First-principles data

- amorphous Si3N4 with 4.3×10¹⁴ cm⁻² NH2 and 4.3×10¹⁴ cm⁻² NH, reaction Ru(tmm)(CO)3 → Ru(tmm)(CO)2* + CO (Ru(tmm)(CO)3 = tricarbonyl(trimethylenemethane)ruthenium) at a full inhibitor layer of HCOOH (bound by HCOOH + NH2* → CHO2* + NH3; 4.3 per nm²), less one molecule per cell,, 1.16 nm² supercell: HSE06-D3(BJ)//r2SCAN+rVV10 (remark: not checked against measurements; an unconfirmed saddle; its edge-sharing tetrahedra may be unusually reactive; one patch of a glass that a learned potential made; the slab has a lower form) transition-state energy (relative to the separated reactants) 0.98 eV, activation barrier (from the adsorbed state) 1.65 eV, shift of the transition-state energy by the inhibitor (inhibited less uninhibited surface, each at its best site) 0.14 eV
- amorphous SiO2 with 4.1 OH per nm², reaction [C7H18NO2Si]* + Ru(tmm)(CO)3 → [C7H18NO2Si]Ru(tmm)(CO)2* + CO (Ru(tmm)(CO)3 = tricarbonyl(trimethylenemethane)ruthenium) at a full inhibitor layer of (3-aminopropyl)triethoxysilane (bound by APTES + H* → SiC7H18NO2* + C2H6O; 1.4 per nm²), 1.45 nm² cell: r2SCAN+rVV10 (remark: not checked against measurements; an unconfirmed saddle; one patch of a glass that a learned potential made; other bonds change too; the slab has a lower form) transition-state energy (relative to the separated reactants) 1.05 eV, activation barrier (from the adsorbed state) 1.69 eV
- clean Ru(0001) surface, reaction Ru(tmm)(CO)3 → C7H5O3Ru* + H* (by C-H scission; Ru(tmm)(CO)3 = tricarbonyl(trimethylenemethane)ruthenium) at a full inhibitor layer of butanal (bound by butanal → C4H7O* + ½ H2; 3.8 per nm²), less one molecule per cell,, 1.57 nm² supercell: optB88-vdW//r2SCAN+rVV10 (remark: not checked against measurements; an unconfirmed saddle; the inhibitors move aside, over an unknown barrier) transition-state energy (relative to the separated reactants) -0.04 eV, activation barrier (from the adsorbed state) 0.59 eV, shift of the transition-state energy by the inhibitor (inhibited less uninhibited surface, each at its best site) 2.68 eV
- clean W(110) surface, reaction Hf(NMe2)4 → C8H23HfN4* + H* (by C-H scission; Hf(NMe2)4 = tetrakis(dimethylamido)hafnium) at a full inhibitor layer of 2,2,6,6-tetramethyl-3,5-heptanedione (enol) (bound by Hthd → C11H19O2* + ½ H2; 1.3 per nm²), less one molecule per cell,, 1.48 nm² supercell: optB88-vdW//r2SCAN+rVV10 (remark: not checked against measurements) transition-state energy (relative to the separated reactants) -2.35 eV, activation barrier (from the adsorbed state) 0.44 eV, shift of the transition-state energy by the inhibitor (inhibited less uninhibited surface, each at its best site) 0.57 eV, reaction energy (from the separated reactants to the adsorbed products) -3.29 eV
- amorphous Al2O3 surface bearing 7.2 OH groups per nm², reaction O-H* + MoOF4 → O-MoOF3* + HF at a full inhibitor layer of aniline (bound by aniline + OH* → C6H6N* + H2O; 4.5 per nm²), less one molecule per cell,, 1.11 nm² supercell: r2SCAN+rVV10 (remark: not checked against measurements; a higher saddle may lie on the way; one patch of a glass that a learned potential made; the slab has a lower form) transition-state energy (relative to the separated reactants) 0.20 eV, activation barrier (from the adsorbed state) 1.42 eV, shift of the transition-state energy by the inhibitor (inhibited less uninhibited surface, each at its best site) 1.53 eV
- bare TiN(100), reaction Ru(chd)(CO)3 → C9H7O3Ru* + H* (by C-H scission, on the surface's metal atoms; Ru(chd)(CO)3 = tricarbonyl(1,3-cyclohexadiene)ruthenium) at a full inhibitor layer of butylphosphonic acid (bound by BuPO3H2 → PC4H10O3* + ½ H2; 5.6 per nm²), less one molecule per cell,, 1.78 nm² cell: rev-vdW-DF2//r2SCAN+rVV10 (remark: not checked against measurements; from a constrained structure, not a true saddle) transition-state energy (relative to the separated reactants) 3.40 eV, activation barrier (from the adsorbed state) 3.87 eV, shift of the transition-state energy by the inhibitor (inhibited less uninhibited surface, each at its best site) 3.26 eV